Computed values

CdSe in P63mc, #186, wurtzite structure, in tension along [2-1-10], other stresses relaxed by DFT-r2SCAN -> separation of the cadmium–selenium neighbours most extended by the load at 0% applied tensile strain 2.654 Å, separation of the cadmium–selenium neighbours most extended by the load at 1% applied tensile strain 2.658 Å, separation of the cadmium–selenium neighbours most extended by the load at 2.5% applied tensile strain 2.665 Å, separation of the cadmium–selenium neighbours most extended by the load at 5% applied tensile strain 2.679 Å, separation of the cadmium–selenium neighbours most extended by the load at 7.5% applied tensile strain 2.695 Å, separation of the cadmium–selenium neighbours most extended by the load at 10% applied tensile strain 2.714 Å